[ωB97M-V/C-PCM//B3LYP-D4 with no outer waters and a literature proton hydration energy] formation of the [As(C3H2O4)(OH)2]⁻ anion by H⁺ release from aqueous [As(C3H3O4)(OH)2], ligand, in any protonation state: malonate (remark: the same calculation in ωB97M-V/SMD missed its lab check): pK_a at 25 °C = 4.7
[r2SCAN+rVV10] Rh(100) + 13.9 S/nm² (adsorbed on the bare surface), reaction 1/2 S2(g) → S(surface), 1.15 nm² cell (remark: this method missed its lab check; a rebuilt layer, which a real surface needn't reach; its electronic state is in doubt; r2SCAN+rVV10's magnetism here may be an artefact): avg. reaction energy, zero to current coverage = -2.48 eV, mean reaction energy between 10.5 nm⁻² and this coverage = -1.34 eV
[B2GP-PLYP-D3(BJ)//ωB97X-D3(BJ)] gas-phase dissociation Cu(OH)(iPr-amd) → Cu(OH) + iPr-amd, iPr-amd: N,N'-diisopropylacetamidinato (remark: not checked against measurements): energy required to break the bond at T = 0 K = 2.36 eV
[PBEsol] isolated Bi adatom on Al(100) (remark: the same calculation in r2SCAN+rVV10 missed its lab check on metal adatoms): adsorption energy relative to the free atom (negative = bound) = -3.668 eV
[r2SCAN with HSE06 band edges] hafnium zirconate (space group P-1), Cd-on-Hf substitution (CdHf), an ordered alloy, with the pure elements as reservoirs (remark: not checked against measurements): midgap formation energy = 8.27 eV, favored charge state for the Fermi level at the gap center = -2 e
[HSE06 ΔSCF on r2SCAN+rVV10 geometries] β-Si3N4(0001) with 6.0 NH2 and 6.0 NH per nm², C atom (in a molecule with no bond to the surface; bonded to N and 3 C; one of 2 alike) of intact adsorbed Mo(NtBu)2(NMe2)2, coverage 0.67 per nm² (remark: not checked against measurements): core-level C 1s binding-energy shift (relative to C bonded to N and 3 C in gaseous Mo(NtBu)2(NMe2)2) = -0.37 eV
[rev-vdW-DF2//r2SCAN+rVV10] initially clean HfN(100) after adsorption of 9.8 F atoms per nm², removal of one surface atom as HfF4(g), 0.81 nm² cell (remark: not checked against measurements; a rebuilt layer, which a real surface needn't reach; an upper bound; r2SCAN+rVV10's magnetism here may be an artefact): E_rem, lowest value among the sites found, any ligands sourced from the surface = 3.70 eV
[r²SCAN] amorphous ternary oxide containing indium and gallium in a mole ratio of 2 to 1, O atom (bonded to 1 In and 2 Ga; to 2 In and 2 Ga without the defect; 2.52 Å from the defect) at an O vacancy (charge +2; the missing O was bonded to 3 Ga; nearest metals Ga at 2.2 Å, Ga at 2.5 Å, Ga at 2.6 Å, Ga at 2.8 Å and Ga at 3.1 Å) (remark: not checked against measurements; a learned potential made the glass; the structure isn't a minimum in HSE06; without the cell's charged background, about 0.2 eV higher per unit of positive charge; with the core hole its sign may differ): ΔEB(O 1s, initial state) with respect to the pristine-film O average = 0.69 eV, O 1s BE shift (initial state only, same atom, defective minus pristine) = -0.16 eV
[rev-vdW-DF2] SiH2I2/Si-terminated TaSi2(10-12) with an Br precoverage of 7.9 nm⁻², 1.53 nm² cell (remark: this method missed its lab check on clean surfaces; the surface itself rearranges; an adsorbed state may be short-lived; it may split as it lands; the layer has a lower arrangement that the search missed; may include a further rebuilding of the surface): adsorption energy, with more negative values meaning stronger binding = -0.44 eV
[rev-vdW-DF2] surface step Si3H8* → SiH3SiH2SiH2* + H* on the Ni termination of δ-Ni2Si(100) (cell axes b < a < c) covered beforehand with 5.7 CO per nm², 1.05 nm² cell (remark: not checked against measurements; the layer rearranges into a higher form than its reference, and a lower one may exist; it may split as it lands): energy change of the surface reaction, each species adsorbed on its own = -0.37 eV
[RPBE//rev-vdW-DF2] reaction Mo(N(CH3)2)4* → Mo(CH3NCH2)(N(CH3)2)3* + H* on Si-terminated tetragonal MoSi2(112) precovered with 4.8 I per nm², 1.65 nm² cell (remark: the layer rearranges into a higher form than its reference, and a lower one may exist; it binds differently on the clean surface): change in apparent activation energy relative to the clean surface, both measured from the gas phase = 0.86 eV
[r2SCAN+rVV10] Si/Ce co-doped tetragonal ZrO2 (P42/nmc) with 6.25% Si and 6.25% Ce on the cation sites, stress-free, one quasi-random Zr28Si2Ce2O64 cell: CN_eff(Ce) = 7.4, d_mean(Ce), bond length = 2.296 Å